amorphous form of InGaZnO4, O atom (bonded to 1 In, 1 Ga and 2 Zn; 3.46 Å from the defect) at interstitial H (charge -1; as H on metal; nearest metals Zn at 1.8 Å, Ga at 1.8 Å, In at 2.1 Å, In at 2.7 Å and Zn at 3.1 Å) by r2SCAN (remark: such values missed their lab check; a learned potential made the glass; usually not the lowest form at this charge) -> quadrupole coupling C_Q of ¹⁷O -1.61 MHz, field-gradient asymmetry η 0.82